Simulation summary

gaseous SeCl(NiPr2), name: chloro(diisopropylamido)selenium by ωB97X-D3(BJ) => distance between the selenium and chlorine atoms 2.225 angstrom, distance between the selenium and nitrogen atoms 1.760 angstrom, θ_Cl-Se-N 105 °